Computed values

When BiCa3BO3 (#194) is calculated with r2SCAN, the shear modulus is 44 GPa and the Young's modulus is 107 GPa.
We ran r2SCAN on Tl2Pt3 (#194) and found that its shear modulus is 25 GPa and its Young's modulus is 70 GPa.
When NbSnS2 (#194) is calculated with r²SCAN+rVV10, the shear modulus is 33 GPa and the Young's modulus is 86 GPa.
We ran r²SCAN+rVV10 on LaBaH2OI (#129) and found that its shear modulus is 23 GPa and its Young's modulus is 57 GPa.
We ran r²SCAN+rVV10 on LiLaOTe (P4/nmm) and found that its shear modulus is 37 GPa and its Young's modulus is 91 GPa.
We ran r²SCAN+rVV10 on GaNi2La4Si3BrF (#160) and found that its shear modulus is 31 GPa and its Young's modulus is 81 GPa.
When Sn3Tl4O12 (#2) is calculated with r2SCAN, the shear modulus is 49 GPa and the Young's modulus is 134 GPa.
We ran r2SCAN on InOs3Sc4 (#123) and found that its shear modulus is 67 GPa and its Young's modulus is 174 GPa.
We ran r2SCAN on zinc(II) carbonate (#152) and found that its shear modulus is 19 GPa and its Young's modulus is 47 GPa.
When ZnMgO2 (#33) is calculated with r²SCAN+rVV10, the shear modulus is 45 GPa and the Young's modulus is 121 GPa.
We ran r²SCAN+rVV10 on C4S6 (#14) and found that its shear modulus is 7 GPa and its Young's modulus is 18 GPa.
We ran r2SCAN on Al2Pt2Si (#164) and found that its shear modulus is 55 GPa and its Young's modulus is 149 GPa.
When GaSnSbO6 (P42nm) is calculated with LDA, the shear modulus is 101 GPa and the Young's modulus is 262 GPa.
We ran r²SCAN+rVV10 on MgYLa2SiN5 (#2) and found that its shear modulus is 78 GPa and its Young's modulus is 197 GPa.
We ran r2SCAN on Ag2Ba3O5 (#71) and found that its shear modulus is 43 GPa and its Young's modulus is 111 GPa.
We ran r2SCAN on Ir19Al17Si25 (Imm2) and found that its shear modulus is 63 GPa and its Young's modulus is 170 GPa.
We ran r2SCAN on Al3WSc2 (#166) and found that its shear modulus is 83 GPa and its Young's modulus is 201 GPa.
We ran r²SCAN+rVV10 on calcium subnitride (#166) and found that its shear modulus is 16 GPa and its Young's modulus is 43 GPa.
We ran r2SCAN on Rb3W2O8 (P2/c) and found that its shear modulus is 10 GPa and its Young's modulus is 26 GPa.
When Ti2ZrO6 (#62) is calculated with r2SCAN, the shear modulus is 102 GPa and the Young's modulus is 268 GPa.
We ran r2SCAN on tetragonal strontium tungsten oxide and found that its shear modulus is 35 GPa and its Young's modulus is 92 GPa.
When B3ON2F (#62) is calculated with r²SCAN+D4, the shear modulus is 35 GPa and the Young's modulus is 87 GPa.
We ran r2SCAN on Hf2Sc3N5 (#12) and found that its shear modulus is 185 GPa and its Young's modulus is 441 GPa.
When Zn15GeS16 (#217) is calculated with r2SCAN, the shear modulus is 22 GPa and the Young's modulus is 60 GPa.